DFT results

a single V adatom on Ti(0001) by RPBE (remark: the same calculation in r2SCAN+rVV10 missed its lab check on metal adatoms) → adsorption energy relative to the free atom (negative = bound) -3.860 eV
individual N atom on the (100) surface of Au by DFT (PBEsol) (remark: not checked against measurements) → adsorption energy relative to the free atom (negative = bound) -2.887 eV